Compound	Symmetry	System	Functional	V/N [Å³/atom]
Ti$_{6}$Co$_{5}$Ir	Immm, No. 71	-2% uniaxial strain along [010]	r²SCAN	13.5
Cu$_{2}$CdSnTe$_{4}$	Pmm2, No. 25	-	GGA-PBEsol	29.4